Calculated properties

Ca₃Ru₄Ga₄ [I4̄3m, #217] was studied in DFT (r2SCAN), where its interband ε2 (3 eV) equals 10 and its interband ε2 (5 eV) equals 7.6.
Mn2NbAl [P4/mmm] was studied in DFT (r2SCAN), where its interband ε2 (3 eV) equals 19 and its interband ε2 (5 eV) equals 10.
Au4ZnBi [P4/mmm] was studied in DFT (r2SCAN), where its interband ε2 (3 eV) equals 7.9 and its interband ε2 (5 eV) equals 5.2.
La₂V₂N₅ [C2/m, #12] was studied in DFT (r2SCAN), where its interband ε2 (3 eV) equals 8.9 and its interband ε2 (5 eV) equals 8.5.
CrNi [P4/mmm, #123] was studied in DFT (r2SCAN), where its interband ε2 (0.5 eV) equals 50, its interband ε2 (0.75 eV) equals 44, its interband ε2 (1 eV) equals 40, its interband ε2 (1.25 eV) equals 39, its interband ε2 (1.5 eV) equals 24 and its interband ε2 (2 eV) equals 35.
Ca₅Au₄Bi [P4/mmm, #123] was studied in DFT (r2SCAN), where its interband ε2 (3 eV) equals 5.8 and its interband ε2 (5 eV) equals 5.2.
Within r2SCAN+rVV10, AgCr₂Te₄ [Fd3̄m, #227] is found to have an interband ε2 (3 eV) of 10 and an interband ε2 (5 eV) of 6.3.
Y₃Sc₄Ir₄ [Immm, #71] was studied in DFT (r2SCAN), where its interband ε2 (3 eV) equals 14 and its interband ε2 (5 eV) equals 7.9.
Mg₂ZnIn₃ [Cm, #8] was studied in DFT (r2SCAN), where its interband ε2 (0.5 eV) equals 134, its interband ε2 (0.75 eV) equals 62, its interband ε2 (1 eV) equals 42, its interband ε2 (1.25 eV) equals 30, its interband ε2 (1.5 eV) equals 24 and its interband ε2 (2 eV) equals 23.
Within DFT (r2SCAN), LaBi₂F₁₁ [Ibam, #72] is found to have an interband ε2 (3 eV) of 0.66 and an interband ε2 (5 eV) of 1.4.
Y4S3 [C2/m] was studied in DFT (r2SCAN), where its interband ε2 (3 eV) equals 4.2 and its interband ε2 (5 eV) equals 3.1.
Ta2FeNi9 [P4/mmm] was studied in DFT (r2SCAN), where its interband ε2 (3 eV) equals 24 and its interband ε2 (5 eV) equals 7.7.